Simulation summary

| compound | space group | case | theory | result |
|---|---|---|---|---|
| MnFe2Ni(110) surface | P4mm, #99 | film thickness 6.9 Å | PET-OMat-S (machine-learned potential) | surface energy 2.45 J/m² |
| L12 TiPd3 | - | - | LDA | density of states within about 0.4 eV of the Fermi level 0.914 states/eV per atom |